crystal  system  functional  remark  electron affinity (EA) at the higher-vacuum-level face [eV]  E_vac − E_CBM on the side where the vacuum level is lower [eV]
slab model of the tetragonal Hf₀.₅Zr₀.₅O₂ (101) surface (P42/nmc, free-standing, 5 cation layers)  indexed with a = 3.6 Å, b = 3.6 Å, c = 5.2 Å, alternating Hf/Zr layers, coverage of 4 HF per 45 Å² surface cell on each side  r2SCAN+rVV10  not checked against measurements; it may have no barrier to the lower form; sensitive to the arrangement of H; only metastable; the k-mesh can miss a band edge  2.13  1.91